First-principles data

Na5IO6 (space group C2/m)
functional: DFT-PBE
net magnetic moment μ: 0.00 Bohr magnetons per atom

2H-tungsten ditelluride (space group P63/mmc)
functional: r²SCAN+rVV10
net magnetic moment μ: 0.00 Bohr magnetons per atom

CASN (space group P21)
functional: DFT-r2SCAN
net magnetic moment μ: 0.00 Bohr magnetons per atom

Cs2NaCuCl6 (space group Fm-3m)
functional: DFT-r2SCAN
net magnetic moment μ: 0.00 Bohr magnetons per atom

KAu (space group Pm-3m)
functional: rev-vdW-DF2
net magnetic moment μ: 0.00 Bohr magnetons per atom

CsKCo2O4 (space group P1)
functional: DFT-r2SCAN
net magnetic moment μ: 0.00 Bohr magnetons per atom

KPt2Be (space group R-3m)
functional: r²SCAN+rVV10
net magnetic moment μ: 0.00 Bohr magnetons per atom

molybdenum mononitride (space group P-6m2)
functional: DFT-r2SCAN
net magnetic moment μ: 0.00 Bohr magnetons per atom